Computed values

pristine AlN (101̄0) facet, Si atom (in SiH3; bonded to 3 H, and to N of the surface) of reacted SiH4 (split into SiH3 (on N) and H (on Al)), adsorbate coverage of 1.08 per nm² by HSE06 ΔSCF on r2SCAN+rVV10 geometries (remark: its lab check passed, but had no case like this; other products may be lower) → BE(Si 2p3/2) relative to E_vac of the surface prior to adsorption (single-line experimental calibration) 106.33 eV
wet-etch step in which liquid water breaks the Si-C bond of Si(CH₂SiH₃)(OH)₂-CH₂SiH₃ (cluster model for SiC or SiCO), competing associative path, not the lowest found, 3 extra explicit waters, pure water by ωB97M-V/C-PCM//B3LYP-D4 (remark: this method missed its lab check) → Gibbs energy of activation at 25 °C taken as the largest increase from the reactants or any preceding minimum 194.4 kJ/mol